First-principles data

| formula | symmetry | system | method | remark | net magnetic moment of the simulation cell (spin only) [Bohr magnetons] |
|---|---|---|---|---|---|
| tetragonal CrPd14V | #123 | Vac_Pd (q = 0) (site 4 of 5), simulation box of 32 atoms | PBEsol | doubtful | 4.017 |